DFT results

PBE predicts that As substituting for Te (next to 4 Hg) in CdHg2Te3 (P3m1) (1 in 12) has a substitution energy E_sub of 0.97 eV.
MACE-MPA-0+D3(BJ) (machine-learned potential) predicts that a free-standing 2D crystal of ordered In0.5Ga0.5Se (P3m1, No. 156) (2L) has an energy of cleavage of 0.32 J/m^2.
SCAN gives the point defect N_O (site 3 of 6) in HfWO5 (Pmm2, No. 25) (5% N substitution) a net magnetic moment of the simulation cell (spin only) of 1 μB and a largest atomic spin magnetic moment of 0.162 μB.
SevenNet-0 (machine-learned potential) gives IrNiSi2 (Pmm2, No. 25) a min. optical phonon freq. at Γ (imag. as negative) of 109.9 cm^-1.
HSE06@PBE gives indium phosphide (InP) a calculated minimum vertical band gap of 1.362 eV. In experiments on it, the band gap is 1.35 eV (sphalerite, at Γ).
PBEsol predicts that NaTh3 (Pm-3m, No. 221) (remark: without LO-TO splitting) has a top zone-centre optical mode of 197 cm^-1.
SevenNet-0 (machine-learned potential) gives the neutral point defect Zr_Hf in Sr2HfZrO6 (Pmna, No. 53) (relative to the pure elements, supercell of 40 atoms) a formation energy of 0.78 eV.
PBE+D3(BJ) gives a sheet of InPN2 (P3m1) (3 layers) (remark: doubtful) an energy of cleavage of 0.37 J/m^2.
PBEsol gives the point defect P_S (next to 1 Cu and 3 Zn) in CuZnS2 (P3m1, No. 156) (doped with 5.56% phosphorus and biaxially strained by +2% in the (0001) plane) an a-axis length of 3.741 angstrom, a c-axis length of 6.066 angstrom, a mean distance between the dopant and its 4 nearest neighbours of 2.310 angstrom and a ΔV_atom/V_atom of -0.341 %.
PET-OMat-S (machine-learned potential) gives the neutral point defect V_N (site 1 of 6) in GaAl5N6 (P3m1, No. 156) (relative to the pure elements, supercell of 48 atoms) a formation energy of 4.39 eV.
PBEsol gives the neutral point defect V_Th in thorium monosilicide (ThSi) (P63/mmc, No. 194) (32-atom simulation cell) a density of states within about 0.4 eV of the Fermi energy of 0.914 states/eV per atom.
PBEsol predicts that TiCrSi2 (Imm2) has an average volume per atom of 13.2 Å³ per atom.